HfGe<sub>2</sub>O<sub>6</sub> in C2/c | DFT-HSE06 | magnetic moment: 0.0 μB/atom
BaRh<sub>2</sub>Ga<sub>3</sub> intermetallic in Cmcm, (110)-oriented surface | DFT-r2SCAN | surface energy per unit area: 0.9 J/m²